Calculated properties

r²SCAN ΔSCF run on corundum (Al₂O₃), Ca_Al–N_O center, charge 0, atom: Ca with 5 O at 2.10 to 2.42 Å and 1 N at 2.21 Å, part of the defect (remark: such values missed their lab check, which had only other elements) finished: Ca 2p core-level shift with respect to Ca_Al in the -1 charge state = 1.13 eV, initial-state Ca 2p binding-energy shift with respect to the Ca_Al defect with charge -1 = 1.32 eV, core-hole screening contribution to the Ca 2p binding-energy shift with respect to substitutional Ca_Al with charge -1 = -0.19 eV